Calculated properties

Calculations on Hf5S9Se (space group P3m1) with PBE yield a directionally averaged hole effective mass (harmonic mean) of 0.311 m_e.

Calculations on Ga4Br7 (gallium bromide) (space group R-3m, no. 166) with PBEsol yield a directionally averaged hole effective mass (harmonic mean) of 1.991 m_e.

Calculations on LiBS2 (space group P3m1, no. 156) with rev-vdW-DF2 yield a directionally averaged hole effective mass (harmonic mean) of 0.867 m_e.

Calculations on WMoSe2Te2 (space group P3m1) (at 1.5 GPa) with LDA yield a directionally averaged hole effective mass (harmonic mean) of 0.995 m_e.

With PBEsol, we obtain for InGaO3 (indium gallium oxide) (space group I4/mcm, no. 140) (at 2.5 GPa) a directionally averaged hole effective mass (harmonic mean) of 0.928 m_e.

With PBE+D3, we obtain for Rb3Sb (rubidium antimonide) (space group Fm-3m, no. 225) (at 2 GPa) a directionally averaged hole effective mass (harmonic mean) of 0.783 m_e.

Calculations on a 2D slab of ordered GeS0.5Se0.5 with PBE yield a directionally averaged hole effective mass (harmonic mean) of 0.175 m_e.

With GLLB-SC, we obtain for In2AlGaO6 (indium aluminum gallium oxide) (space group R3, no. 146) (ε_biax = -3% in the (0001) plane) (remark: doubtful) a directionally averaged hole effective mass (harmonic mean) of 2.396 m_e.

Calculations on PbNb2O6 (lead niobium oxide) (space group R3, no. 146) (ε_biax = +0.5% in the (0001) plane) with PBEsol yield a directionally averaged hole effective mass (harmonic mean) of 2.316 m_e.

Calculations on ordered Zr0.25Ti0.75O2 (space group P-4m2, no. 115) (at 12 GPa) with PBE (remark: doubtful) yield a directionally averaged hole effective mass (harmonic mean) of 1.725 m_e.

Calculations on a 2D slab of ordered MoS0.5Se1.5 (in-plane strain: +0.75%, biaxial) with GFN1-xTB (tight binding) yield a directionally averaged hole effective mass (harmonic mean) of 1.742 m_e, a strain energy per atom of 1.090 meV/atom and a mean in-plane 2D stress (positive = tensile) of 0.713 N/m.

Calculations on RuO4 (ruthenium oxide) (space group C2/c, no. 15) (at 6 GPa) with r²SCAN+rVV10 yield a directionally averaged hole effective mass (harmonic mean) of 1.525 m_e.

With GFN1-xTB (tight binding), we obtain for beta-Si3N4 (+3% biaxial strain parallel to (11-20), zero out-of-plane strain) a directionally averaged hole effective mass (harmonic mean) of 1.761 m_e, a strain energy per atom of 27.60 meV/atom and an average in-plane stress (tensile positive) of 12.25 GPa.

Calculations on ordered PbSe0.4Te0.6 (space group C2/m, no. 12) (ε_biax = +0.5% in the (001) plane) with r2SCAN yield a directionally averaged hole effective mass (harmonic mean) of 0.116 m_e.

Calculations on Li4TeO5 (space group P-1, no. 2) with PBE yield a directionally averaged hole effective mass (harmonic mean) of 2.460 m_e.

With PBE, we obtain for ordered Ge1.5Si1.5N4 (space group R-3m, no. 166) (ε_biax = +1.5% in the (0001) plane) a directionally averaged hole effective mass (harmonic mean) of 0.661 m_e and an average in-plane stress (tensile positive) of 9.394 GPa.

With GFN1-xTB (tight binding), we obtain for ordered MoS0.25Se1.75 (space group Pm, no. 6) (ε_biax = -1.5% in the (001) plane) (remark: doubtful: it relaxed to a cell whose proportions differ from the given one's by over 8%) a directionally averaged hole effective mass (harmonic mean) of 1.331 m_e, a strain energy per atom of 4.445 meV/atom and an average in-plane stress (tensile positive) of -2.451 GPa.

With mBJ, we obtain for smithsonite (ZnCO3) (ε_biax = +3% in the (10-10) plane) a directionally averaged hole effective mass (harmonic mean) of 1.868 m_e.

Calculations on InSc2AlN4 (indium scandium aluminum nitride) (space group P-4m2, no. 115) (ε_biax = +0.75% in the (001) plane) with r2SCAN (remark: doubtful) yield a directionally averaged hole effective mass (harmonic mean) of 8.123 m_e.

With r²SCAN+D3(BJ), we obtain for AsI3 (space group R-3, no. 148) (under uniaxial strain of +0.8% in the [1-100] direction) (remark: doubtful) a directionally averaged hole effective mass (harmonic mean) of 1.411 m_e.

With LDA, we obtain for Ba2ScGaO4F2 (space group I4/mmm, no. 139) (+1% biaxial strain parallel to (110), zero out-of-plane strain) (remark: doubtful) a directionally averaged hole effective mass (harmonic mean) of 1.104 m_e.

Calculations on K2N2O3S3 (space group Pm, no. 6) with revPBE (remark: doubtful) yield a directionally averaged hole effective mass (harmonic mean) of 5.309 m_e.

With PBEsol, we obtain for ordered Cd0.25Zn0.75Se (space group P-43m, no. 215) (in the CdZn3S4 lattice) a directionally averaged hole effective mass (harmonic mean) of 0.248 m_e.

Calculations on TiVO4 (titanium vanadium oxide) (space group P2_1/m, no. 11) (ε_biax = -1.5% in the (100) plane) with PBE+U (remark: doubtful) yield a directionally averaged hole effective mass (harmonic mean) of 4.410 m_e.

With revPBE+D3(BJ), we obtain for ordered Ge0.5Si0.5O2 (space group Cmmm, no. 65) (under uniaxial strain of -0.8% in the [100] direction) a directionally averaged hole effective mass (harmonic mean) of 1.300 m_e, a strain energy per atom of 0.899 meV/atom and a uniaxial stress (tension positive) of -4.024 GPa.

With vdW-DF, we obtain for In2AlPAs2 (space group Cm) (+1.6% uniaxial strain along [010], other dimensions held) a directionally averaged hole effective mass (harmonic mean) of 0.165 m_e.

Calculations on Hf2IrAgSn2 intermetallic (space group R3m, no. 160) (uniaxial strain ∥ [1-100]: +1.6%, transverse dimensions constant) with PBE yield a directionally averaged hole effective mass (harmonic mean) of 0.399 m_e.

With r²SCAN+rVV10, we obtain for ordered CuCl0.5I0.5 (space group Amm2, no. 38) a directionally averaged hole effective mass (harmonic mean) of 0.404 m_e.

With LDA, we obtain for Zr2TiGeO8 (space group Cm) (-3.6% biaxial strain in the (010) plane) (remark: doubtful) a directionally averaged hole effective mass (harmonic mean) of 2.984 m_e.

With PBE, we obtain for a 2D slab of WMo2S6 (tungsten molybdenum sulfide) (in-plane strain: +2.4%, biaxial) a directionally averaged hole effective mass (harmonic mean) of 2.252 m_e, a strain energy per atom of 16.13 meV/atom and a mean in-plane 2D stress (positive = tensile) of 3.647 N/m.

Calculations on ordered Sn0.25Ge0.75Se (space group Pm, no. 6) with LDA yield a directionally averaged hole effective mass (harmonic mean) of 0.358 m_e.

With PBEsol, we obtain for ZnCdSeTe (space group Pmm2, no. 25) (under uniaxial strain of +2% in the [010] direction) a directionally averaged hole effective mass (harmonic mean) of 0.150 m_e, a strain energy per atom of 1.790 meV/atom and a uniaxial stress (tension positive) of 1.071 GPa.